Q: What does GGA-PBEsol give for PbZnAs2 (I-42d)?
A: The compression modulus is 55 GPa.

Task: estimate the PET-MAD-S 1.6 (machine-learned potential) result for Ru2ZrSb (P4/mmm).
Answer: compression modulus 166 GPa